Simulation summary

Ag47InS24 (space group P2/m)
functional: r2SCANh
ρ$_{calc}$: 6.64 g/cm3

CrZr15O6N18 (space group R3), no spin
functional: DFT (r2SCAN)
ρ$_{calc}$: 5.67 g/cm3
cohesive energy per atom: 6.89 eV atom⁻¹

Heusler Ni$_{2}$HfSn
functional: DFT (r2SCAN)
ρ$_{calc}$: 11.40 g/cm3
decomposition energy ΔE$_{d}$ (compound minus competing phases): 71 meV atom⁻¹
cohesive energy per atom: 5.21 eV atom⁻¹
density of states at the Fermi level: 0.47 per eV per atom
measured: density 11.35 g/cm³ (AlCu2Mn type, powder, X-ray density)

PbTcO3 (space group P31c)
functional: DFT (r2SCAN)
ρ$_{calc}$: 8.59 g/cm3
decomposition energy ΔE$_{d}$ (compound minus competing phases): 44 meV atom⁻¹
cohesive energy per atom: 4.99 eV atom⁻¹

Se2S7 (space group P31)
functional: r2SCAN+rVV10
ρ$_{calc}$: 2.48 g/cm3
decomposition energy ΔE$_{d}$ (compound minus competing phases): 42 meV atom⁻¹
cohesive energy per atom: 2.95 eV atom⁻¹

Sc$_{2}$ZrRu$_{2}$CuAg (space group I4mm)
functional: DFT (r2SCAN)
ρ$_{calc}$: 7.85 g/cm3
decomposition energy ΔE$_{d}$ (compound minus competing phases): 13 meV atom⁻¹
cohesive energy per atom: 5.25 eV atom⁻¹
density of states at the Fermi level: 0.34 per eV per atom

NiAuGa (space group P4mm)
functional: r2SCAN+rVV10
ρ$_{calc}$: 13.10 g/cm3
decomposition energy ΔE$_{d}$ (compound minus competing phases): 76 meV atom⁻¹
cohesive energy per atom: 4.12 eV atom⁻¹
density of states at the Fermi level: 0.37 per eV per atom

radium barium oxide Ra$_{7}$Ba$_{25}$O$_{32}$ (space group Pm-3m)
functional: DFT-LDA
ρ$_{calc}$: 6.99 g/cm3
decomposition energy ΔE$_{d}$ (compound minus competing phases): 20 meV atom⁻¹

intermetallic Pd$_{3}$Al$_{5}$ (space group R-3m)
functional: DFT (r2SCAN)
ρ$_{calc}$: 5.74 g/cm3
decomposition energy ΔE$_{d}$ (compound minus competing phases): 34 meV atom⁻¹
cohesive energy per atom: 4.50 eV atom⁻¹
density of states at the Fermi level: 0.35 per eV per atom

V5Mn4Fe (space group R-3m)
functional: DFT (r2SCAN)
ρ$_{calc}$: 6.62 g/cm3
decomposition energy ΔE$_{d}$ (compound minus competing phases): 3 meV atom⁻¹
cohesive energy per atom: 4.29 eV atom⁻¹
density of states at the Fermi level: 0.61 per eV per atom

sodium cadmium telluride Na$_{2}$CdTe$_{2}$ (space group Cmc2$_{1}$)
functional: r2SCAN+rVV10
ρ$_{calc}$: 4.66 g/cm3
decomposition energy ΔE$_{d}$ (compound minus competing phases): -5 meV atom⁻¹
cohesive energy per atom: 2.61 eV atom⁻¹

hafnium zirconium nitride HfZr$_{2}$N$_{2}$ (space group R-3m)
functional: DFT (r2SCAN)
ρ$_{calc}$: 9.00 g/cm3
decomposition energy ΔE$_{d}$ (compound minus competing phases): 24 meV atom⁻¹
cohesive energy per atom: 7.05 eV atom⁻¹
density of states at the Fermi level: 0.37 per eV per atom

thallium niobium vanadium oxide TlNbV$_{2}$O$_{8}$ (space group Pbcm)
functional: DFT (r2SCAN)
ρ$_{calc}$: 4.76 g/cm3
decomposition energy ΔE$_{d}$ (compound minus competing phases): 49 meV atom⁻¹
cohesive energy per atom: 5.81 eV atom⁻¹

Li$_{3}$InSiSe$_{5}$ (space group Pna2$_{1}$)
functional: r2SCAN+rVV10
ρ$_{calc}$: 3.88 g/cm3
decomposition energy ΔE$_{d}$ (compound minus competing phases): 2 meV atom⁻¹
cohesive energy per atom: 3.60 eV atom⁻¹

MgCd$_{8}$TeS$_{8}$ (space group P-31m)
functional: DFT (r2SCAN)
ρ$_{calc}$: 5.78 g/cm3
decomposition energy ΔE$_{d}$ (compound minus competing phases): 114 meV atom⁻¹
cohesive energy per atom: 2.78 eV atom⁻¹

WF$_{4}$ (tungsten tetrafluoride) (space group P-1)
functional: DFT (r2SCAN)
ρ$_{calc}$: 6.40 g/cm3
decomposition energy ΔE$_{d}$ (compound minus competing phases): 158 meV atom⁻¹
cohesive energy per atom: 4.82 eV atom⁻¹
measured: WF4 (phase not stated): cohesive energy 4.93 eV per atom (heats of formation)

lithium magnesium oxide Li$_{4}$MgO$_{3}$ (space group R-3m)
functional: DFT (r2SCAN)
ρ$_{calc}$: 2.53 g/cm3
decomposition energy ΔE$_{d}$ (compound minus competing phases): 25 meV atom⁻¹
cohesive energy per atom: 4.27 eV atom⁻¹

cesium lanthanum yttrium telluride CsLa$_{2}$Y$_{2}$Te$_{5}$ (space group R-3m)
functional: r2SCAN+rVV10
ρ$_{calc}$: 5.83 g/cm3
decomposition energy ΔE$_{d}$ (compound minus competing phases): 21 meV atom⁻¹
cohesive energy per atom: 4.74 eV atom⁻¹
density of states at the Fermi level: 0.55 per eV per atom

praseodymium samarium tantalum oxide PrSm$_{2}$TaO$_{7}$ (space group Cmcm)
functional: PBE0
ρ$_{calc}$: 7.87 g/cm3
decomposition energy ΔE$_{d}$ (compound minus competing phases): -2 meV atom⁻¹

Bi3TiF13 (space group Cmcm)
functional: DFT (r2SCAN)
ρ$_{calc}$: 5.72 g/cm3
decomposition energy ΔE$_{d}$ (compound minus competing phases): 51 meV atom⁻¹
cohesive energy per atom: 4.23 eV atom⁻¹

Sn2GeO6 (space group P-421m)
functional: DFT (r2SCAN)
ρ$_{calc}$: 6.72 g/cm3
decomposition energy ΔE$_{d}$ (compound minus competing phases): 37 meV atom⁻¹
cohesive energy per atom: 4.86 eV atom⁻¹

lutetium titanium silicide LuTiSi (space group P4/nmm)
functional: DFT (PBEsol)
ρ$_{calc}$: 7.37 g/cm3
decomposition energy ΔE$_{d}$ (compound minus competing phases): 1 meV atom⁻¹
density of states at the Fermi level: 0.82 per eV per atom

copper gold oxide Cu$_{6}$AuO$_{8}$ (space group Immm)
functional: DFT (r2SCAN)
ρ$_{calc}$: 6.79 g/cm3
decomposition energy ΔE$_{d}$ (compound minus competing phases): 16 meV atom⁻¹
cohesive energy per atom: 3.93 eV atom⁻¹
density of states at the Fermi level: 0.16 per eV per atom

Cs3ScAs2 (space group Ibam)
functional: DFT (r2SCAN)
ρ$_{calc}$: 4.01 g/cm3
decomposition energy ΔE$_{d}$ (compound minus competing phases): -28 meV atom⁻¹
cohesive energy per atom: 2.82 eV atom⁻¹